HSE06@PBE predicts that a (10-10)-oriented film of ZnO (about 14 Å thick) has an E_vac − E_CBM of 4.86 eV.
revPBE predicts that a (10-10) slab of wurtzite AlAs in P63mc (10.4 Å film) has an E_vac − E_CBM of 3.55 eV. As measured, AlAs (F-43m) has an electron affinity of 3.5 eV (approximate value).
LDA predicts that a (11-20) slab of SbAs in R3m (6.1 Å film) has an E_vac − E_CBM of 4.70 eV.
HSE06@PBE predicts that a (100) slab of theta-Al2O3 (22.9 Å film) has an E_vac − E_CBM of 2.07 eV. Measurements on Al2O3 (phase not stated) find an electron affinity of 1.92 eV.
HSE06 gives the (0001) surface of hexagonal LaCl3 in P63/m (10.8 Å film) an E_vac − E_CBM of 2.12 eV.
GGA-PBE gives a (11-20) slab of AuAlO2 in R-3m (7.2 Å film) an E_vac − E_CBM of 3.79 eV.
PBE0@PBE gives a 2D sheet of ordered In0.5Ga0.5S in R3m (2 layers) (remark: doubtful) an E_vac − E_CBM of 3.63 eV.
HSE06@PBE predicts that a (11-20) slab of CuPt-ordered InP0.5As0.5 in R3m (6.3 Å film) has an E_vac − E_CBM of 4.37 eV.
r²SCAN predicts that a (10-10) slab of 4H-SiC (5.4 Å film, hydrogen-capped) has an E_vac − E_CBM of 1.72 eV.
GGA-PBE predicts that the (001) surface of zabuyelite (Li2CO3) in C2/c (11.2 Å film) has an E_vac − E_CBM of 1.02 eV.
PBE+D3(BJ) gives a 2D sheet of Pt3SSe5 in Cm (1 layer) (remark: doubtful) an E_vac − E_CBM of 4.46 eV.
PBE+D3 gives a 2D sheet of Bi2Te3 in R-3m (2 layers) an E_vac − E_CBM of 4.29 eV. Experiment gives Bi2Te3 (R-3m) an electron affinity of 5.2 eV.
WC predicts that a 2D sheet of Hf3SnS6Se2 has an E_vac − E_CBM of 6.10 eV.
rev-vdW-DF2 gives a (110) slab of AgTaS3 in Cmcm (9.9 Å film) an E_vac − E_CBM of 5.46 eV.
GGA-PBE gives a (110) slab of ordered Sn0.5Ge0.5O2 in I41md (6.9 Å film) an E_vac − E_CBM of 6.33 eV.
GGA-PBEsol gives a (100) slab of ScBS3 in I-4m2 (3.4 Å film) an E_vac − E_CBM of 4.54 eV.
GGA-PBEsol gives the (001) surface of NaLaO2 in I41/amd (8.5 Å film) an E_vac − E_CBM of 1.22 eV.
r²SCAN gives a (001) slab of InGaAlN3 in P21 (4.9 Å film) an E_vac − E_CBM of 4.38 eV.
rev-vdW-DF2 gives the (110) surface of ZnSnSb2 in I-42d (8.9 Å film) an E_vac − E_CBM of 4.45 eV.
rev-vdW-DF2 gives a 2D sheet of PtZnO2 in P4/nmm (2 layers) an E_vac − E_CBM of 5.21 eV.
GGA-PBE gives a (11-20) slab of Cd2ZnSeTe2 in P3m1 (8.8 Å film) an E_vac − E_CBM of 3.88 eV.
AM05 predicts that a 2D sheet of GeC in P-6m2 (3 layers) has an E_vac − E_CBM of 3.35 eV.
LDA gives a (100) slab of Zn3S2Se in Imm2 (3.8 Å film) an E_vac − E_CBM of 3.46 eV.
HSE06@PBE predicts that a (11-20) slab of ordered GeS0.5Te0.5 in R3m (8.0 Å film) has an E_vac − E_CBM of 3.79 eV.